DFT results

hydroxyl-covered monoclinic HfO₂(1̄11) with OH densities of 2.3 nm⁻² (terminal) and 2.3 nm⁻² (bridging), O atom (in C8H19HfO3; bonded to H and Hf, and to Hf of the surface) of the adsorbed product of the step O-Hf(OtBu)3* + H2O → O-Hf(OH)(OtBu)2* + tBuOH (earlier: Hf(OtBu)4 binds at O-H and loses OtBu as tBuOH), coverage 0.76 per nm² by r2SCAN+rVV10 (remark: the product may have lower forms) -> internuclear distance of the oxygen-hydrogen bond 0.96 Å, internuclear distance of the oxygen-hafnium bond 2.07 Å, O(adsorbate)-Hf(surface) bond distance 2.22 Å, vertical distance above the highest heavy atom of the adsorbate-free surface 0.4 Å
bare (100) facet of NiO, etch step CF3I(g) → CF3 (near the surface, with no covalent bond to it) + I (on 2 Ni) (CF3I breaking its C-I bond), 1.38 nm² cell by transition-state theory on HSE06-D3(BJ)//r2SCAN+rVV10 (remark: not checked against measurements; a structure isn't fully relaxed; no Hubbard U) -> log10(rate/s⁻¹) per free site, from the gas at 1 Torr and 25 °C -19.0, log10(rate/s⁻¹) per free site, from the gas at 1 Torr and 250 °C -9.9, log10(rate/s⁻¹) per free site, from the gas at 1 Torr and 600 °C -4.9, log10(k/s⁻¹) from the adsorbed state at 25 °C -16.7, log10(k/s⁻¹) from the adsorbed state at 250 °C -3.8, log10(k/s⁻¹) from the adsorbed state at 600 °C 3.1
regular Al–O bond, near-interface, Al₂O₃ on Si(001), 1.8 Å into the amorphous Al2O3 from interface 1, the upper (001) face of Si against Al2O3, total charge 0, reaction: Al-O + H2O → Al-OH + H-O by RPBE (remark: one path at one site in one model; an end point may not be fully relaxed; the path dips below its start; not checked against measurements) -> EIS relative to neutral site + H₂O(g) 0.77 eV
monoclinic gallium(III) oxide, beryllium substituting for gallium next to lithium substituting for gallium (Be_Ga–Li_Ga), charge 0, spin 1/2, on the Ga site with 4 O at a mean 1.84 Å and the Ga site with 4 O at a mean 1.84 Å, about C1 symmetry, nucleus: Ga with 4 O at 1.82 to 1.87 Å, 1.87 Å from the atom with the most spin by r2SCAN on HSE06 geometries -> ⁶⁹Ga nuclear quadrupole coupling eQV_zz/h -19.5 MHz, spin-up minus spin-down electron count in the atom's Voronoi cell -0.004 electrons
acac* + NH₃* → Hacac* + NH₂* on Ir(100), Hacac: acetylacetone (enol), acac: acetylacetonate by harmonic transition-state theory on RPBE//rev-vdW-DF2 -> log10 of the forward rate constant in s⁻¹ at 200 °C, per site at unit coverages 0.7, log10 of the forward rate constant in s⁻¹ at 300 °C, per site at unit coverages 2.6, log10 of the forward rate constant in s⁻¹ at 400 °C, per site at unit coverages 4.0, common logarithm of the rate constant of the back reaction in s⁻¹ per site, at 300 °C and unit coverages 4.1
a-GaZnO (Ga:Zn = 1:5), O atom (bonded to 4 Zn; 3.62 Å from the defect) at an O vacancy (charge 0; the missing O was bonded to 1 Ga and 3 Zn; nearest metals Zn at 1.5 Å, Zn at 1.6 Å, Zn at 1.6 Å, Ga at 2.6 Å and Zn at 3.2 Å) by r2SCAN meta-GGA (remark: not checked against measurements; a learned potential made the glass; with the core hole its sign may differ) -> initial-state O 1s core-level binding energy shift relative to the O average in the defect-free film -0.45 eV, O 1s BE shift (initial state only, same atom, defective minus pristine) -0.21 eV
unmodified MgO (100) surface, ordered monolayer of the thiol C6H6S (R-SH → RS* + H*, R = phenyl, H* on a surface anion), 4.55 molecules per nm², 2 per cell by BEEF-vdW on rev-vdW-DF2 geometries (remark: this kind of calculation missed its lab check; such changes were mostly too negative; protons moved, so the layer isn't quite the equation's product) -> coating-induced work function change Δφ from the vacuum level shift under flat-band conditions 0.57 eV
clean a-Al₂O₃ surface, etch step *AlBr + HBr(g) → *AlBr-Br + H (on 1 Br) (HBr splitting its H-Br bond; once the site has reacted with 1 HBr), at a site with one Al that starts bonded to O at 1.71, O at 1.79, O at 1.82 and Br at 2.27 Å, 1.11 nm² cell by r2SCAN+rVV10 (remark: not checked against measurements; one patch of a glass that a learned potential made; other bonds change too) -> reaction energy of the same dissociation, from separated reactants to the lowest product found (bonding may differ from the equation) -0.33 eV
a-InGaO (In:Ga = 1:5), O atom (neighbours Ga at 1.86 Å (which has 4 O), Ga at 1.91 Å (5 O), In at 2.14 Å (6 O); 3.73 Å from the defect) at an O vacancy (charge +2; the missing O was bonded to 1 In and 2 Ga; nearest metals Ga at 2.5 Å, In at 2.7 Å, In at 3.4 Å, Ga at 3.6 Å and Ga at 3.7 Å), 1 eV broadening, energy scale calibrated to ZnO's measured peak by r2SCAN with half a core hole (remark: not checked against measurements; a learned potential made the glass; includes a lasting rearrangement of the glass) -> O K-edge XAS peak cross-section (1st of 3 peaks) 0.86 Mb, O K-edge XANES peak height (absolute cross section, 2nd of 3 peaks) 0.92 Mb, photoabsorption cross-section σ at the 3rd of 3 O K-edge peaks 1.12 Mb
zinc-blende cadmium telluride, erbium substituting for cadmium (Er_Cd), with chemical potentials relative to the elements of 0 eV for Er and 0 eV for Cd by r2SCAN+rVV10 with HSE06 band edges + a hydrogenic model with r2SCAN's band mass (remark: the guest's 4f shell is frozen; not checked against measurements) -> formation energy (charge 0, Fermi level at VBM) -0.99 eV
adsorbate-free Co(0001), In atom (bonded to 3 Co of the surface) of reacted InCl3 (split into In (on Co) and 3 × Cl (on Co)), coverage 1.19 per nm² by RPBE ΔSCF on r2SCAN+rVV10 geometries (remark: its lab check passed, but had no case like this; its calibration, in a metal, may not carry over; other products may be lower) -> binding energy of the In 3d5/2 photoemission line (zero at the Fermi level, calibrated using one measured line) 443.90 eV
borosilicate glass with four B for every 15 Si, containing one interstitial Mg atom, mean over cells' lowest sites by r2SCAN+rVV10 on r2SCAN geometries (remark: not checked against measurements; the glass is a bond-switching model) -> (2+/0) charge transition level above the VBM 3.48 eV